- α-cristobalite SiO2(101) with 4.9 single silanols per nm², band of the bend of OH bonded to La and Si (one mode per cell) at the reacting site after the step La-O-H* + Hf(NMe2)4 → La-O-Hf(NMe2)3* + HNMe2 (earlier: LaCp3 binds at O-H and loses Cp as CpH, then H2O replaces the grafted group's Cp with OH, releasing CpH (twice)), 1.6 nm² cell: rev-vdW-DF2 (remark: such values missed their lab check in r2SCAN+rVV10; other bonds also changed, which the equation doesn't show; the product may have lower forms) vibrational frequency in the harmonic approximation 995 1/cm